- Ag3Sb (space group Pmmn), (021) surface: r²SCAN surface formation energy 0.6 J/m^2
- InRuO4 (space group P2/c), (10-1) surface: r²SCAN surface formation energy 1.3 J/m^2
- K2PtAs2 (space group Cmcm), (110) surface: r²SCAN surface formation energy 0.2 J/m^2
- NiIr7 (space group Fm-3m), (331) surface: r²SCAN surface formation energy 2.8 J/m^2
- SnAlCuS4(110) surface (space group Imma, orthorhombic): r²SCAN surface formation energy 0.5 J/m^2
- HgCd2SeS2 (space group Cmc21), (310) surface: r²SCAN+rVV10 surface formation energy 0.4 J/m^2
- Sn2BaP2(100) surface (space group P42mc, tetragonal): r²SCAN+rVV10 (remark: perhaps lowered by a distortion) surface formation energy 0.6 J/m^2
- IrMn3(10-10) surface (space group P63/mmc, hexagonal): r²SCAN surface formation energy 1.8 J/m^2
- Zr5Al3C (space group P63/mcm), (11-20) surface: r²SCAN surface formation energy 1.9 J/m^2
- V5Si3B(0001) surface (space group P63/mcm, hexagonal): r²SCAN surface formation energy 2.7 J/m^2
- TlMgBa3(120) surface (space group Pmc21, orthorhombic): r²SCAN+rVV10 surface formation energy 0.5 J/m^2
- BaAg2 (space group P6/mmm), (10-11) surface: r²SCAN surface formation energy 0.5 J/m^2
- ordered Hf0.5Ti0.5Rh(212) surface (space group P4/mmm, tetragonal): r²SCAN surface formation energy 2.0 J/m^2
- SbAsSe3 (space group Pnma), (301) surface: r²SCAN+rVV10 surface formation energy 0.3 J/m^2
- In2Eu2Ca2N(100) surface (space group I41/amd, tetragonal): r²SCAN surface formation energy 0.7 J/m^2
- La7InTa8O8N16 (space group Cm), (010) surface: r²SCAN surface formation energy 1.4 J/m^2
- GaFeMn(10-12) surface (space group P63/mmc, hexagonal): r²SCAN surface formation energy 1.6 J/m^2
- Nb2LiCS2(0001) surface (space group P3m1, trigonal): r²SCAN surface formation energy 0.8 J/m^2
- Hg2PdK3(100) surface (space group Pnma, orthorhombic): r²SCAN surface formation energy 0.2 J/m^2
- Pd3La7(10-11) surface (space group P63mc, hexagonal): r²SCAN surface formation energy 0.9 J/m^2
- Sn3CuCa(131) surface (space group Cmmm, orthorhombic): r²SCAN surface formation energy 0.6 J/m^2
- Cd2CoBr6 (space group P-31m), (11-23) surface: r²SCAN+rVV10 surface formation energy 0.2 J/m^2
- Co3GaSn2 (space group P6/mmm), (30-31) surface: r²SCAN surface formation energy 1.2 J/m^2
- LiPbI3 (lithium lead triiodide) (space group P21/m, monoclinic), (001) facet: r²SCAN surface formation energy 0.0 J/m^2